Calculated properties

## Mo3Si (space group Pm-3n), Re on Mo's site
optB86b-vdW on r²SCAN geometries results
remark: not checked against measurements
dissolution energy of Re with elemental bulk Re and Mo as reference states: 0.47 eV

## TaN (space group P-6m2), S trapped at a vacancy of Ta, S next to 2 N, including the vacancy's formation, S taken from H2S with release of H2, removed Ta referred to the pure element
RPBE on rescaled r²SCAN geometries results
remark: not checked against measurements
energy of solution ΔE_sol (ZPE not included): 6.20 eV
impurity solution energy after r2SCAN zero-point correction: 6.12 eV

## additional vanadium atom in the amorphous Ru50Zr50 matrix, relaxed from the largest voids, site-averaged
PBEsol on r²SCAN geometries results
remark: not checked against measurements; a learned potential made the glass
heat of solution relative to bulk V: 0.19 eV

## Ni3Si (space group #221), Ta incorporated on the Ni sublattice
PBEsol on r²SCAN geometries results
remark: not checked against measurements
dissolution energy of Ta with elemental bulk Ta and Ni as reference states: 1.11 eV

## Re (space group #194), C–vacancy complex, C coordinated by 5 Re, vacancy formation energy included, C referenced to diamond
RPBE on rescaled r²SCAN geometries results
remark: not checked against measurements
energy of solution ΔE_sol (ZPE not included): 2.72 eV